Calculated properties

We ran HSE06 on a (110) film of NbRh2Al3 (about 8 Å thick (on the ordered crystal's own axes), with Cu for the outermost Al) and found that its density of states within about 0.2 eV of the Fermi level is 0.380 states/eV per atom.
We ran PBEsol on CoCu₃Pt₃ (112̄0) (space group R3m) (4.0 Å film) and found that its surface energy is 2.19 J/m².
We ran PBEsol on ZrAu2Al2 (space group P4/nmm) and found that its bulk modulus is 137 GPa.
We ran LDA on the (100) surface of Pb3Sn2Se2Te3 (space group C2/m) (12.7 Å film) and found that its theoretical band gap is 0.27 eV.
When the (100) surface of CaInClBr2 (space group Cmcm) (8.5 Å film) is calculated with r²SCAN, the theoretical band gap is 3.13 eV.
We ran HSE06 on AgBiIn (110) (space group F4̄3m) (4.8 Å film) (remark: doubtful) and found that its work function is 4.19 eV.
We ran CHGNet 0.3.0 (machine-learned potential) on PV (110) (space group I4₁md) (13.3 Å film) and found that its surface energy is 1.12 J/m².
We ran HSE06 on a neutral In vacancy defect (4-fold site) in CdIn₄O₈Zn (space group R3m) (28-atom cell, from the pure elements) (remark: doubtful: it includes the strain energy of another functional's geometry) and found that its defect formation energy is 8.77 eV.
We ran r²SCAN on a neutral interstitial C atom in Au₂Cu₃Zn₃ (space group Pmmm) (32-atom cell, from the pure elements) and found that its defect formation energy is 2.64 eV.
We ran HSE06+D3 on a sheet of GeGaSbSe (space group P3m1) (1 layer) and found that its mean distance to the nearest neighbour is 2.493 Å, its height between the outermost atoms is 4.774 Å and its lattice constant a is 3.933 Å.
We ran r²SCAN on Ag₅Cu₄ (110) (space group I4/mmm) (8.0 Å film) and found that its mean distance to the nearest neighbour is 2.607 Å, its distance between the film's outermost nuclei is 6.169 Å and its shortest distance between two atoms is 2.376 Å.
We ran MS-PBEl on CuLaRhZn (112̄0) (space group R3m) (6.4 Å film) and found that its work function is 3.39 eV.
We ran LDA on NiPPd (100) (space group P4/nmm) (14.3 Å film) and found that its density of states within about 0.2 eV of the Fermi level is 0.477 states/eV per atom.
We ran r²SCAN on As₂Ca₄CdMgP₂ (space group Cm) and found that its transverse speed of sound in a polycrystal is 3.118 km/s and its elastic Debye temperature is 353.3 K.
When Y replacing Zr in CuNiSi₂Zr (space group I4̄m2) (1 in 5) is calculated with rev-vdW-DF2 (remark: doubtful: it includes the strain energy of another functional's geometry), the substitution energy is -0.20 eV.
When a neutral Te self-interstitial in Cd₅HgSe₄Te₂ (space group Cm) (36-atom cell, from the pure elements) is calculated with PET-OMat-S (machine-learned potential), the defect formation energy is 1.63 eV.